Calculated properties

formula	system	functional	remark	equilibrium trap charge state with the Fermi level at Ev of GaN [e]	charge state with the lowest formation energy for EF at the CBM of GaN [e]
C-on-Ga substitution near the SiO₂/polar GaN interfaces	3.7 Å into the GaN from interface 1, the Ga face, (0001), of GaN against SiO2	HISS	one site in one model; shallow levels aren't counted	2	-1
V_Al near the Al₀.₂₅Ga₀.₇₅N/GaN(0001) interface, with the Al₀.₂₅Ga₀.₇₅N pseudomorphic	1.6 Å into the Al0.25Ga0.75N from interface 1, the Ga face, (0001), of GaN against Al0.25Ga0.75N, at a site bonded to 4 N	TASK	one site in one model; shallow levels aren't counted; the defect moves or rebonds away from this site	3	-3
O_i near the Al₂O₃/GaN(0001) interface	2.9 Å into the amorphous Al2O3 from interface 2, the N face, (000-1), of GaN against Al2O3, bonded to 2 Al + 1 O at charge 0, bonded to 4 Al at charge -2	TASK	one site in one model; shallow levels aren't counted; its depth differs with its charge	0.00	-2